{"formula": "ilmenite-type CaSnO3(10-14)/tetragonal CdSiAs2(110) junction", "xc": "r²SCAN+rVV10", "work of separation [J/m²]": 1.41, "shortest distance across [Å]": 1.66, "interface dipole [eV]": -0.573}
{"formula": "hexagonal LiO(0001)/hexagonal MoTe2(0001) junction", "xc": "r²SCAN+rVV10", "work of separation [J/m²]": 0.371, "shortest distance across [Å]": 3.00, "interface dipole [eV]": -1.21}
{"formula": "cubic LaPd3(110)/rhombohedral BaTiO3(11-20) junction", "xc": "r²SCAN+rVV10", "remark": "this method failed a lab check: work of separation", "work of separation [J/m²]": 1.89}
{"formula": "I-42d AgInSe2(101) on P42/mnm TiO2(110)", "xc": "r²SCAN+rVV10", "work of separation [J/m²]": 0.646, "shortest distance across [Å]": 2.22, "interface dipole [eV]": 0.337}
{"formula": "cubic GaSb(110)/cubic Mg3NF3(100) junction", "xc": "r²SCAN+rVV10", "work of separation [J/m²]": 0.444, "shortest distance across [Å]": 2.08, "interface dipole [eV]": 1.14}
{"formula": "bcc Na(111)/antifluorite Na2Te(111) junction", "xc": "r²SCAN+rVV10", "remark": "this method failed a lab check: work of separation", "work of separation [J/m²]": 0.284}
{"formula": "film of Ba(110) on CaO(001) (rock salt type)", "xc": "r²SCAN+rVV10", "remark": "this method failed a lab check: a work of adhesion's change between two substrates", "work of separation [J/m²]": 0.420, "work of adhesion (at most twice the metal's surface energy) [J/m²]": 0.422, "contact angle [degrees]": 86.8}
{"formula": "rock-salt LiI(100)/defect chalcopyrite ZnIn2Te4(001) junction, lattice match 2", "xc": "r²SCAN+rVV10", "work of separation [J/m²]": 0.474, "shortest distance across [Å]": 2.82, "interface dipole [eV]": -0.674}
{"formula": "cubic TiN(100)/hexagonal AlB2(10-12) junction", "xc": "r²SCAN+rVV10", "work of separation [J/m²]": 1.94, "shortest distance across [Å]": 1.53, "contact potential [eV]": -2.15}
{"formula": "Pm-3m TmTl(110) on Fm-3m TaN(100)", "xc": "r²SCAN+rVV10", "work of separation [J/m²]": 2.21, "shortest distance across [Å]": 2.30, "contact potential [eV]": 0.898}
{"formula": "L21 Co2FeAl(111)/hexagonal Ru(0001) junction", "xc": "r²SCAN+rVV10", "work of separation [J/m²]": 4.49, "shortest distance across [Å]": 2.32, "contact potential [eV]": -1.01}
{"formula": "I-42d ZnSnAs2(101) on P63/mmc WSe2(0001)", "xc": "r²SCAN+rVV10", "work of separation [J/m²]": 0.206, "shortest distance across [Å]": 3.15, "interface dipole [eV]": 0.0916}
{"formula": "hexagonal WN(0001)/cubic Nb3Pt(111) junction", "xc": "r²SCAN+rVV10", "work of separation [J/m²]": 6.17, "shortest distance across [Å]": 2.53, "contact potential [eV]": 1.44}
{"formula": "F-43m GaSb(110) on F-43m DyNiSb(110)", "xc": "r²SCAN+rVV10", "work of separation [J/m²]": 1.89, "shortest distance across [Å]": 2.64, "interface dipole [eV]": 0.556}
{"formula": "trigonal TiS2(0001)/tetragonal InGaSb2(112) [zincblende (110)] junction", "xc": "r²SCAN+rVV10", "work of separation [J/m²]": 0.288, "shortest distance across [Å]": 2.43, "interface dipole [eV]": 1.58}
{"formula": "fcc Pt(111)/hexagonal V2AlC(0001) junction, lattice match 2", "xc": "r²SCAN+rVV10", "work of separation [J/m²]": 6.03, "shortest distance across [Å]": 2.35, "contact potential [eV]": 0.958}